Computed values

- C substituting for O near the a-HfO$_2$/a-In$_3$GaZn$_2$O$_8$ interface, depth in a-In$_3$GaZn$_2$O$_8$ = 6.4 Å, relative to interface 2: HISS (remark: one site in one model; shallow levels aren't counted; includes a wider rearrangement of the stack) stable charge state at the VBM of amorphous In$_3$GaZn$_2$O$_8$ 6 e, most stable charge state when E$_F$ lies at the CBM of a-In$_3$GaZn$_2$O$_8$ 4 e
- O_i point defect near the interface of a-Al$_2$O$_3$ on a-In$_3$GaZn$_2$O$_8$, z = 1.3 Å into a-Al$_2$O$_3$ (z = 0 at interface 1), nearest bonded atoms 2 O at q = +2 and 3 Al at q = -2: HISS (remark: one site in one model; shallow levels aren't counted; includes a wider rearrangement of the stack; the defect moves or rebonds away from this site; its depth differs with its charge) stable charge state at the VBM of amorphous In$_3$GaZn$_2$O$_8$ 2 e, most stable charge state when E$_F$ lies at the CBM of a-In$_3$GaZn$_2$O$_8$ -2 e